Task: estimate the r²SCAN result for the (011) surface of Sc5SeS4 (Immm) (ending in half a plane of Se over Sc).
Answer: surface energy 0.8 J/m²

Q: What does r²SCAN give for the (001) surface of Bi2O2Te (I4/mmm) (ending in half a plane of Te over Bi)?
A: The surface energy is 0.4 J/m².

Q: What does r²SCAN give for a (001)-oriented surface of monoclinic Ag2CuP4O12 (C2/c, #15) (top layer Ag (out of AgPO2), then O, O, P, O, PO2 (out of AgPO2), CuO2 and AgPO2)?
A: The surface energy is 0.3 J/m².

Task: estimate the r2SCAN+U result for a (11-20)-oriented surface of rhombohedral Ca3NiMnO6 (R-3c, #167) (top layer 2 Ca, then 2 O).
Answer: surface energy 1.2 J/m²